First-principles data

With LAK ΔSCF on r²SCAN geometries, we obtain for the nearest metal to an H on metal at an O vacancy holding one H (charge +1) in amorphous InGaZnO₄ (remark: not checked against measurements; a learned potential made the glass; some sites include a lasting rearrangement of the glass) a 1σ scatter in ΔE_B(Ga 2p) over 22 sites where the atom is Ga of 0.26 eV.